Calculated properties

DFT (PBEsol) run on V2CN [P4/mmm], (110) surface, 4.1 Å film finished: N(E) within ~0.2 eV of EF = 1.030 states/eV per atom
DFT (PBEsol) run on TiIrO4 [No. 65], (010) surface, 6.5 Å thick layer finished: N(E) within ~0.2 eV of EF = 0.613 states/eV per atom